| Crystal | Space group | System | Functional | Remark | a_iso(⁹¹Zr) [MHz] |
|---|---|---|---|---|---|
| monoclinic ZrO2 | P21/c, no. 14 | Si_Zr–Sr_Zr center, charge -1, spin 1/2, about C1 symmetry, nucleus: Zr with 7 O at 2.08 to 2.27 Å, 2.27 Å from the atom with the most spin | PBEsol on HSE06 geometries | this charge is never the stable one; the isotropic part is numerically unsure by about 3 MHz; the isotropic part lacks core polarization | 9.00 |